With r²SCAN, we obtain for the (210) face of iridium(IV) oxide (IrO₂) in #136 a surface energy γ of 2.12 J/m2.
With r²SCAN, we obtain for BaNiSi₂ in #59 an incompressibility of 71 GPa.
Calculations on AgIn₂SbTe₂ in #119 with HSE06 with spin-orbit coupling where it matters, averaged at 300 K, over all directions yield a direction-averaged hole mass from HSE06 of 0.41 mₑ.
With r²SCAN, we obtain for Zr₂Ni₃Al₅ in #160 an average vacancy-set energy of 0.57 eV.